Calculated properties

CaLu2O4 (Pnma, #62); DFT-HSE06; calculated least direct gap 5.35 eV; calculated band gap with spin-orbit coupling 5.33 eV; calculated least direct gap with spin-orbit coupling 5.33 eV
B4CrTh (Pbam, #55); DFT-r2SCAN; shear modulus 188 GPa; Young's modulus 436 GPa; Poisson ratio 0.16; density 8.43 g/cm³; hydrostatic bulk modulus 214 GPa; universal anisotropy index 0.25